First-principles data

| crystal | functional | remark | distance from the Bi atom to its nearest neighbour, S (charge -1) [Å] | height of the Bi atom above the sheet's outer atomic plane (charge -1) [Å] | Bader charge of the Bi atom (charge -1) [e] |
|---|---|---|---|---|---|
| an adatom of Bi on free-standing monolayer 2H-MoS2 | HSE | such sites, shapes and spins missed their lab check | 2.42 | 2.45 | 0.06 |